Calculated properties

Task: estimate the binary-encounter-Bethe (BEB) theory on G0W0 levels//ωB97X-D3(BJ) result for gaseous SiMe3I (name: iodotrimethylsilane) (remark: this method missed its lab check).
Answer: maximum total EI cross section 18.6 Å²

Task: estimate the r²SCAN molecular dynamics result for the recoil ejection of TiO from the surface of initially bare TiN(100), then modified (N replaced by 2 O: 11.2 per nm²) (kick along the outward normal to the group TiO as a whole with ligands that it shared with its neighbours, which has 4 Ti-O and 2 O-Ti bonds to the surface and whose Ti lies 0.44 Å below the highest atom, 0.71 nm² cell at 0 K, one trajectory after a recoil of 11.08 eV).
Answer: PE gain (t = 111.62 fs) 8.87 eV, PE gain (t = 148.1 fs) 8.98 eV and PE gain (t = 190.21 fs) 8.55 eV

Q: What does LAK on r²SCAN geometries give for an O atom (bonded to 1 In and 3 Zn at 1.92 to 2.10 Å) in amorphous In-Ga-Zn-O (In:Ga:Zn = 1:3:6) (quenched sample no. 6, free of defects) (remark: such values missed their lab check; a learned potential made the glass)?
A: The ¹⁷O quadrupolar coupling constant C_Q is 2.68 MHz.

Q: What does r²SCAN+rVV10 give for one F atom on free-standing monolayer h-BN with a single B vacancy whose 3 rim atoms are replaced by O (remark: r2SCAN+rVV10 missed the one such barrier measured; bonds of the sheet break open)?
A: The energy barrier for passing through the sheet from the landing site is 1.77 eV, the TS energy for crossing the sheet (free-atom reference) is 0.04 eV, the energy relative to ½ F2 at the transition state for passing through is 0.88 eV and the ETS for crossing the sheet vs an adatom on the pristine sheet is 1.67 eV.

Task: estimate the TASK result for near-interfacial V_O in an amorphous HfO2/Al2O3 bilayer, both layers amorphous (0.9 Å deep in a-HfO2, measured from interface 1) (remark: one site in one model; shallow levels aren't counted; the defect moves or rebonds away from this site; a lower structure may be missing).
Answer: equilibrium trap charge state with EF at Ev of a-HfO2 2 e and stable defect charge for the Fermi level at the bottom of the conduction band of amorphous HfO2 0.00 e

Task: estimate the r2SCAN result for an H atom (neighbours In at 1.76 Å (which has 4 O), Zn at 1.94 Å (3 O); nearest O at 2.67 and 2.76 Å) at an O vacancy holding one H (charge -1; as H on metal; the missing O was bonded to 1 In, 1 Ga and 1 Zn; nearest metals Zn at 1.7 Å, Ga at 1.9 Å, In at 2.6 Å, Ga at 3.0 Å and Ga at 3.4 Å) in amorphous In-Ga-Zn-O (In:Ga:Zn = 1:2:1) (remark: such values missed their lab check, which had only other elements; a learned potential made the glass; it may ionize in a larger cell; metals trap two of the electrons, and in HSE06 such forms are almost never as stable as charge +1).
Answer: C_Q (e²qQ/h) of ²H 0.061 MHz and asymmetry parameter of the nuclear quadrupole interaction 0.17

Q: What does transition-state theory on r²SCAN+rVV10 give for the reaction S-S + CH3OH → S-OCH3 + H-S of one molecule with one S-S bond in amorphous GeS2 (at one 2.05 Å bond picked as typical, with the attacked S bonded to 1 S and 1 Ge, and the leaving S to 1 S and 1 Ge at an angle of 101° to the bond) (remark: not checked against measurements; a learned potential made the glass; the highest of 2 saddles; no tunnelling or back reaction)?
A: The log₁₀ A (pre-exponential factor A in s⁻¹, with zero-point correction, 900 °C) is 13.3.

Q: What does PBE0-D3(BJ)//ωB97X-D3(BJ) give for an intermediate in the gas-phase ligand-exchange reaction HfF4 + Ga(CH3)3 → Hf(CH3)F3 + Ga(CH3)2F (singlet state, after bond formation but before bond cleavage) (remark: not checked against measurements)?
A: The H_rel (298 K, separated reactants as zero) is -38.3 kJ/mol.

Task: estimate the HSE06 on r²SCAN+rVV10 geometries result for antipolar orthorhombic (Pbca) Hf0.5Zr0.5O2 with Al on 12.5% of the cation sites and compensating vacancies on 3.12% of the O sites (clamped to the polar phase's (111) plane at 0% biaxial strain, in its own lowest orientation, one quasi-random Hf14Zr14Al4O62 cell) (remark: not checked against measurements; the polar phase is strongly distorted; a more distorted form of the stress-free polar phase is lower).
Answer: E_HOMO − E_HOMO(polar Pca2_1 film), anion-aligned 0.05 eV and conduction band edge relative to that of the polar Pca21 film, with levels aligned at the anions 0.50 eV

Task: estimate the r²SCAN ΔSCF on r²SCAN+rVV10 geometries result for a surface O atom (bonded to 2 Hf, and to C of the adsorbate; 0.1 Å above the adsorbate-free surface's top heavy atom; O-Hf 2.41 to 2.43 Å, O-adsorbate C 1.24 Å) beside reacted hexafluorobutadiene (split into C4F4 (on Hf and O) and 2 × F (on Hf)) on bare monoclinic HfO2(001) (coverage 0.95 per nm²) (remark: its lab check passed, but had no case like this; the surface is metastable, as it has a lower form; other products may be lower).
Answer: initial-state contribution to the substrate-referenced oxygen 1s binding-energy shift 2.51 eV

Q: What does PBEsol give for the band of the Si-N stretch of NH2 bonded to Hf and Si (the higher in wavenumber of 2 such; 3 modes per cell) at the reacting site after the step N-H* + HfBr4 → N-HfBr3* + HBr on β-Si3N4(0001) with NH2 and NH coverages of 6.0 and 6.0 nm⁻² (cell area 1.5 nm²) (remark: not checked against measurements; the product may have lower forms; rough, from few k-points)?
A: The in-plane infrared intensity Ix + Iy per cell is 540 km/mol.

Task: estimate the r²SCAN + harmonic transition-state theory result for an intact Si–Si bond near the interface between SiO2 and relaxed Si0.5Ge0.5(001) (0.7 Å into the Si0.5Ge0.5 from interface 2, total charge 0, reaction: Si-Si + H2O → Si-OH + H-Si) (remark: one path at one site in one model; only H's modes are counted; no tunnelling; not checked against measurements).
Answer: kH/kD for the forward reaction at 125 °C 5.7, kH/kD for the forward reaction at 400 °C 2.9, reverse-rate isotope ratio, H over D, at T = 125 °C 2.3 and reverse-rate isotope ratio, H over D, at T = 400 °C 1.8

Task: estimate the LAK on r²SCAN geometries result for an O atom (bonded to 3 Ga; 2.54 Å from the defect) at an O vacancy holding two H (charge +2; as one H on metal and a hydroxyl; the missing O was bonded to 3 Ga; nearest metals Ga at 1.9 Å, Ga at 2.2 Å, Ga at 2.3 Å, In at 3.5 Å and Ga at 3.7 Å) in amorphous In-Ga oxide (In:Ga = 1:5) (remark: such values missed their lab check; a learned potential made the glass).
Answer: ¹⁷O quadrupolar coupling constant C_Q 5.65 MHz

Task: estimate the PBEsol on rescaled r²SCAN geometries (VASP) result for Al substituting for Cd at the I2 intrinsic stacking fault on (0001) in hexagonal CdSe (#186) (net charge +1 e) (remark: not checked against measurements; uncertain by about 0.01 eV from the potential step across the fault).
Answer: dopant segregation energy at the site closest to the fault plane, taken from the side of the polar fault with the lower dopant energy, negative values meaning segregation is favored 0.023 eV and dopant segregation energy at the most favorable site near the fault, taken from the side of the polar fault with the lower dopant energy, negative values meaning segregation is favored -0.004 eV

Q: What does HSE06 give for the point defect Rh_Ti in tetragonal TiSrO3 (charge +1, spin 1, about C1 symmetry, nucleus: Rh with 6 O at 1.86 to 1.99 Å, part of the defect and with the most spin) (remark: some of the distortion may be the host's own)?
A: The Voronoi spin population of the atom is 1.146 electrons, the l = 0 projected spin population in the atom's PAW sphere is 0.004 electrons, the d-orbital spin population in the atom's PAW sphere is 1.146 electrons and the f-projected spin magnetization within the atom's PAW sphere is -0.001 electrons.

Task: estimate the RPBE on rescaled rev-vdW-DF2 geometries result for N absorbed at a subsurface interstitial site of the Mo/Si-terminated tetragonal MoSi2(110) surface (energetically most favourable site up to 2.15 Å into the slab, at 1.9 N atoms per square nanometre) (remark: the same calculation in rev-vdW-DF2 missed its lab check on pure metals; a host atom moved far off its site).
Answer: N absorption energy E_abs referenced to gas-phase NH3 − 3/2 H2 (negative values are exothermic) 2.21 eV and energy relative to adsorbed N 2.24 eV